Simulation summary

When the Sr-Pd-Au compound Sr₄PdAu₃ (space group Pmm2) (+1.5% uniaxial strain along [001], other dimensions held) is calculated with MACE-MPA-0 (machine-learned potential), the strain energy per atom is 1.150 meV/atom and the uniaxial tensile stress (negative in compression) is 0.807 GPa. We ran WC on a free-standing 2D crystal of ScGeBiTe₄ (+0.75% biaxial strain in its plane) (remark: doubtful) and found that its electron affinity χ is 4.94 eV. When Sc5Co4Pd (space group P4/mmm) (-1% biaxial strain in the (001) plane) is calculated with N12, the computed E_gap is 0.00 eV. We ran HSE06 on lutetium indium selenide (LuInSe₂) (space group R3̄m) and found that its formation energy per atom is -1.42 eV per atom. We ran MS1 on rubidium manganese iodide (Rb₂MnI₆) (space group Fm3̄m) and found that its maximum local spin moment is 3.351 Bohr magnetons. We ran G0W0+BSE on BiN₂F₅ (space group Immm) (+1.5% biaxial strain in the (100) plane) and found that its binding energy E_bind of the lowest momentum-direct exciton is 3.753 eV, its lowest bright exciton energy is 3.706 eV and its refractive index at λ = 589 nm from the Bethe–Salpeter equation is 1.446. When W₂ZrS₂Se₄ (space group P3m1) is calculated with r2SCAN (remark: doubtful: it includes the strain energy of another functional's geometry), the formation energy per atom is -0.85 eV per atom. We ran PBEsol on Ni2Pd4Cu3In3 (space group P3m1) and found that its computed E_gap is 0.00 eV.